| Compound | Symmetry | Case | Theory | Vacuum work function [eV] |
|---|---|---|---|---|
| Ta2AuAl | I4/mmm | (1 0 1) surface plane, half a plane of Ta termination above Al | DFT-r2SCAN | 3.89 |
| Ta3MnRu4 | Pmmm | (0 0 1) surface plane, Ta termination above Ru | DFT-r2SCAN | 4.49 |
| ScZn12 | I4/mmm | (1 0 0) surface plane, half a plane of Zn termination above ScZn4 | DFT-r2SCAN | 4.38 |
| B2 YZn | - | (1 0 0) surface plane, Y termination above Zn | DFT-r2SCAN | 3.10 |
| LaMg3Zn2 | C2/m | (3 1 1) surface plane, Zn termination above Zn and La2Mg6 | DFT-r2SCAN | 3.57 |
| Ta2GaC | R3m | (0001) surface, ending in Ta over C | DFT-r2SCAN | 5.08 |
| Ag4SnP10 | R3m | (10-11) surface, ending in Ag2SnP over 3 P | DFT-r2SCAN | 4.55 |
| TaAs | I41md | (101) surface, ending in half a plane of As over As and Ta | DFT-r2SCAN | 5.24 |
| Sr2Zn4Ga3Sn | P-4m2 | (0 0 1) surface plane, half a plane of Zn termination above GaSn | DFT-r2SCAN | 4.43 |
| CrNiAs2 | Pnnm | (1 0 0) surface plane, As termination above CrNi | DFT-r2SCAN | 4.99 |
| VCr2Ga | Ama2 | (0 1 0) surface plane, VCr termination above 2 Cr | DFT-r2SCAN | 3.89 |
| Ti2Ni2GaSb | I-42d | (1 1 2) surface plane, GaSb termination above 2 Ni | DFT-r2SCAN | 4.84 |